According to DFT (PBEsol), ordered In$_{0.8}$Ga$_{0.2}$As$_{0.2}$Sb$_{0.8}$ (space group I-4m2) has a computed band gap of 0.00 eV.
According to PET-OMat-S (machine-learned potential), IrMn$_{2}$Sc$_{3}$Sn$_{3}$ (space group Amm2) has a K$_{0}$ of 82 GPa.
According to PBEsol+DMFT, Ti3MoAl2 (space group Cmmm) has a largest persistent d-electron local moment in the paramagnet of 0.105 Bohr magnetons, a largest equal-time local magnetic moment of any d shell of 1.691 Bohr magnetons and an effective mass enhancement of 1.166.
According to r2SCAN meta-GGA, ordered GaP$_{0.5}$Sb$_{0.5}$ (space group Pmn2$_{1}$) has a VRH shear modulus G of 42.88 GPa, an aggregate Young's modulus Y (VRH) of 105.9 GPa, a Voigt-Reuss-Hill Poisson ratio ν$_{VRH}$ of 0.235, a hardness (Vickers, empirical estimate) of 6.476 GPa, a longitudinal sound velocity v$_{l}$ (polycrystalline) of 4.971 km s⁻¹ and a v$_{t}$ (polycrystal) of 2.926 km s⁻¹.
At the DFT (PBEsol) level, a (10-10) film of Ti6NiAs2 (about 12 Å thick (on the ordered crystal's own axes), with Hf for the outermost Ti) shows a near-E$_{F}$ spin polarization of -6.41 % and a largest local spin magnetic moment μ$_{spin}$ of 0.169 Bohr magnetons.
At the r²SCAN+rVV10 level, a neutral O-site vacancy (next to 1 Pb and 1 Ti) in Ba$_{3}$O$_{9}$PbTi$_{2}$ (space group P-3m1) (30 atoms per supercell, pure elements as reference) shows a formation energy of 2.13 eV.
At the DFT (PBEsol) level, Si substituting for Al (site 1 of 4) in SrLa3Al8 (space group P3m1) (1 in 24) shows a substitutional energy of -0.16 eV.
At the mBEEF level, a neutral Fe-site vacancy (8-fold site) in CrFe$_{3}$V$_{4}$ (space group P4/mmm) (32-atom host supercell) (remark: doubtful) shows an average DOS within approximately ±0.4 eV of the Fermi level of 0.770 states/eV per atom, a near-E$_{F}$ spin polarization of -4.18 %, a net μ$_{spin}$ per cell of 1.695 Bohr magnetons and a largest local spin magnetic moment μ$_{spin}$ of 1.805 Bohr magnetons.
According to TM, a (001) slab of Au$_{8}$GeIn$_{2}$ (space group Immm) (17.7 Å slab) has an average DOS within approximately ±0.2 eV of the Fermi level of 0.338 states/eV per atom.
According to AM05, a neutral interstitial F atom in Cu$_{2}$LuO$_{4}$ (space group I4$_{1}$/a) (28-atom host supercell) has an average DOS within approximately ±0.4 eV of the Fermi level of 0.381 states/eV per atom, a near-E$_{F}$ spin polarization of 1.37 %, a net μ$_{spin}$ per cell of 0.244 Bohr magnetons and a largest local spin magnetic moment μ$_{spin}$ of 0.036 Bohr magnetons.
At the DFT (PBEsol) level, Cu$_{5}$Pd$_{4}$ (space group I4/mmm) shows a formation energy from the elements of -0.07 eV atom⁻¹.
According to N12, a substitutional Al impurity at the B site in hexagonal vanadium diboride (substitution level 1/16) has a substitutional energy of 4.59 eV.
At the PET-OMAD-S (machine-learned potential) level, Al$_{5}$Ir$_{4}$Pt (space group P4/mmm) (remark: doubtful: it relaxed to a cell whose proportions differ from the given one's by over 8%) shows a VRH shear modulus G of 86.35 GPa, an aggregate Young's modulus Y (VRH) of 229.0 GPa, an elastic stiffness c11 of 286.4 GPa, an elastic stiffness c12 of 182.2 GPa, an elastic stiffness c13 of 186.8 GPa and an elastic stiffness c33 of 292.3 GPa.
According to DFT (PBEsol), a (001) slab of AlAu$_{2}$ (space group I4$_{1}$/amd) (17.1 Å slab) has an E$_{vac}$ − E$_{F}$ of 4.72 eV.
According to r²SCAN+rVV10, a (110) slab of Mn$_{2}$O$_{8}$SnSr$_{2}$ (space group C2/m) (15.5 Å slab) (remark: doubtful: it includes the strain energy of another functional's geometry) has a γ$_{surf}$ of 1.05 J m-2.
At the DFT (PBEsol) level, a (110) slab of Ag$_{4}$AuZn$_{4}$ (space group I4/mmm) (6.2 Å slab) (remark: doubtful) shows an E$_{vac}$ − E$_{F}$ of 4.43 eV.
According to rVV10, Ga$_{2}$Pt$_{2}$Zn (space group P-3m1) has a formation energy from the elements of -0.52 eV atom⁻¹.
According to r²SCAN+rVV10, a substitutional P impurity at the S site (site 2 of 2) in CsS$_{2}$Sc (space group R3m) (substitution level 1/14) has a net μ$_{spin}$ per cell of 1 Bohr magnetons and a largest local spin magnetic moment μ$_{spin}$ of 0.488 Bohr magnetons.
At the r2SCAN meta-GGA level, a neutral Si-on-Au antisite in Ba2AuSi (space group R3m) (28-atom cell) shows an average DOS within approximately ±0.4 eV of the Fermi level of 0.596 states/eV per atom.
At the PET-MAD-S 1.6 (machine-learned potential) level, AgNa$_{3}$Ra$_{2}$S$_{8}$Si$_{2}$ (space group P2) shows a K$_{0}$ of 39 GPa.
According to mBEEF, the (010) surface of Li2TlCl3 (space group Immm) (5.1 Å film) has a computed minimum direct band gap of 5.020 eV.
At the r2SCAN meta-GGA level, AuGaOY$_{4}$ (space group P2$_{1}$/m) shows an a-axis length of 6.601 Å, a lattice constant b of 6.591 Å and a lattice parameter c of 8.041 Å.
According to DFT (PBEsol), a (010) slab of Cd$_{2}$S$_{2}$TeZn (space group Imm2) (4.2 Å slab) has a γ$_{surf}$ of 0.32 J m-2.
At the HISS level, ScRu2P2 (space group I4/mmm) shows an average DOS within approximately ±0.2 eV of the Fermi level of 0.244 states/eV per atom.